DFT results

r2SCAN meta-GGA gives Al2 Co1 Ti1 (space group P4/mmm) a B_0 of 149 GPa.

DFT-LDA gives Pd3 Ru1 (space group Pm-3m) a B_0 of 259 GPa.

SevenNet-l3i5 (machine-learned potential) gives Ba2 O6 Ta1 Zr1 (space group Fm-3m) a B_0 of 156 GPa.

GGA-PBEsol gives Sc4ZrAu (space group P4/mmm) a B_0 of 69 GPa.

PET-OMat-S (machine-learned potential) gives Cd2 Pb3 Se2 Te3 (space group R3m) a B_0 of 44 GPa.

rVV10 gives Se1 Te1 Zr1 (space group P-3m1) a B_0 of 32 GPa.

GGA-PBEsol predicts that RbBaAs (space group P-62m) has a B_0 of 25 GPa.

PET-MAD-S 1.6 (machine-learned potential) predicts that Ba1 H3 In3 Ra2 Si3 (space group R3) has a B_0 of 43 GPa.

PET-OMAD-S (machine-learned potential) gives Cd4 Hg1 S2 Te3 (space group R3m) a B_0 of 46 GPa.

SevenNet-0 (machine-learned potential) gives Cr3N2 (space group R-3c) a B_0 of 240 GPa.

GGA-PBEsol gives Ca3 O3 Se4 Ta2 (space group P63) (at the lattice parameters of Ca3Ta2O3S4) a B_0 of 86 GPa.

MACE-MPA-0 (machine-learned potential) predicts that CoNi2Ge4 (space group C2/m) has a B_0 of 111 GPa.

GGA-PBEsol gives Ag1 Cr1 Pt2 (space group P4/mmm) a B_0 of 204 GPa.

MACE-MPA-0 (machine-learned potential) gives Pb2 Sb2 Sr1 (space group R-3m) a B_0 of 17 GPa.

r²SCAN+D3(BJ) predicts that Pt2 S3 Se3 Ti1 (space group P3m1) has a B_0 of 45 GPa.

SevenNet-l3i5 (machine-learned potential) gives Mn8 Nb1 Ni3 (space group P3m1) a B_0 of 258 GPa.